Crystal & Symmetry & Functional & Remark & min. wavelength for anomalous dispersion (negative β$_2$) in a waveguide [nm] \\
\hline
tetragonal Tl$_2$CdSnTe$_4$ & I$\bar{4}$2m, No. 121 & MPB, on r²SCAN with the gap of HSE06 & the shortest wavelength that was tried & 1382 \\
orthorhombic CaZrO$_3$ & Pnma, No. 62 & MPB, on r²SCAN with the gap of HSE06 & - & 589 \\